Simulation summary

SnSe in #139, (110) face, 12.1 Å film by PBEsol → workfunction 4.2 eV; vs experimental value: SnSe (Pnma): work function 3.9 eV
NaFeP in P4/nmm, (100) surface, 11.3 Å film by HSE06 (remark: doubtful) → workfunction 3.6 eV
Y3IrPd2Al3 in #189, (10-10) face, 18.1 Å film by HSE06 → workfunction 3.0 eV
YCu2Zn in #62, (100) face, 10.2 Å film by PBEsol → workfunction 4.2 eV
Pd4Sn in #43, (100) face, 7.2 Å film by HISS (remark: doubtful: the cells may differ in a second way, such as a distortion that only some of them made, so their differences needn't come from the stated change) → workfunction 4.9 eV
Sc4TiIr5 in #123, (110) face, 6.5 Å film by LDA → workfunction 4.1 eV
CoPtNi2 in #139, (100) face, 3.6 Å film by HSE06 → workfunction 4.6 eV
SrZrPd2 in P4/mmm, (110) surface, 4.8 Å film by mBEEF → workfunction 2.9 eV
SrMgGa4 in #191, (10-10) face, 11.8 Å film by PBEsol → workfunction 4.2 eV
EuCdPb in #186, (11-20) face, 7.5 Å film by r2SCAN → workfunction 3.8 eV
Mg3HfAu4 in #123, (110) face, 9.1 Å film by r2SCAN → workfunction 4.1 eV
CaRuSn, (100) film, about 9 Å thick (on the ordered crystal's own axes), with Cd for the outermost Ca by HISS (remark: doubtful: a label or description may not fit the structure that was computed) → workfunction 4.4 eV